Q: What does RPBE-D3//r2SCAN+rVV10 give for Ta(OMe)5 adsorbed on hydroxylated α-Al2O3(0001), with 15.3 bridging OH per nm² (coverage 0.73 × 10¹⁴ cm⁻², molecular state) (remark: not checked against measurements; counts from the monomer, though the vapour can be largely dimers)?
A: The electronic adsorption energy ΔE_ads, exothermic negative is -1.64 eV.

Task: estimate the RPA@PBEsol//r2SCAN+rVV10 result for SiCl4 adsorbed on α-quartz SiO2(10-10) with 7.6 vicinal silanols per nm² (coverage 0.76 × 10¹⁴ cm⁻², molecular state) (remark: not checked against measurements).
Answer: electronic adsorption energy ΔE_ads, exothermic negative -0.27 eV

Q: What does RPBE-D3//r2SCAN+rVV10 give for Si2Cl6/Si(100)-(2×1) with OH and H on opposite ends of each dimer and every OH on the same side of the row (coverage 0.85 × 10¹⁴ cm⁻², molecular state) (remark: not checked against measurements)?
A: The electronic adsorption energy ΔE_ads, exothermic negative is -0.49 eV.

Task: estimate the RPA@PBEsol//r2SCAN+rVV10 result for SiMe3(NMe2) adsorbed on hydroxylated monoclinic HfO2(-111), with 2.3 terminal OH and 2.3 bridging OH per nm² (coverage 0.76 × 10¹⁴ cm⁻², molecular state) (remark: not checked against measurements).
Answer: electronic adsorption energy ΔE_ads, exothermic negative -0.99 eV

Task: estimate the rev-vdW-DF2 result for SiH2I2 adsorbed on bare TiN(100) (coverage 0.86 per nm², intact) (remark: the same calculation in r2SCAN+rVV10 missed its lab check; partly dissociated, with a bond stretched by over 18%).
Answer: electronic adsorption energy ΔE_ads, exothermic negative -2.18 eV

Task: estimate the ωB97M-V//r2SCAN+rVV10 result for BuSH adsorbed on bare anatase TiO2(101) (coverage 0.86 × 10¹⁴ cm⁻², molecular state) (remark: not checked against measurements).
Answer: electronic adsorption energy ΔE_ads, exothermic negative -1.19 eV

Task: estimate the rev-vdW-DF2 result for Hf(OtBu)4 adsorbed on Mo(110), with half a layer of O in threefold hollows (2×1) (coverage 0.55 per nm², intact) (remark: not checked against measurements; at best metastable, as a reacted form is lower in r2SCAN+rVV10).
Answer: electronic adsorption energy ΔE_ads, exothermic negative -1.10 eV

Task: estimate the HSE06-D3//r2SCAN+rVV10 result for EtOH adsorbed on bare monoclinic ZrO2(-111) (coverage 0.75 × 10¹⁴ cm⁻², molecular state).
Answer: electronic adsorption energy ΔE_ads, exothermic negative -1.50 eV

Q: What does rev-vdW-DF2 give for Ru(C6H6)(chd) adsorbed on Ru(0001) precovered with 5.0 O per nm² (1.59 nm² cell, chd: 1,3-cyclohexadiene) (remark: this method missed its lab check on clean surfaces)?
A: The adsorbate binding energy (negative = attractive) is -1.63 eV and the shift in adsorption energy vs. the clean surface (positive if weaker) is 0.13 eV.

Task: estimate the HSE06-D3//r2SCAN+rVV10 result for OH on fluorinated wurtzite ZnO(10-10) with 11.9 F/nm² (coverage 0.75 × 10¹⁴ cm⁻², molecular state) (remark: not checked against measurements; the gap nearly closes, so it's sensitive to the cell and method; the surface is metastable, as it has a lower form; a bond of the surface opens).
Answer: electronic adsorption energy ΔE_ads, exothermic negative -0.60 eV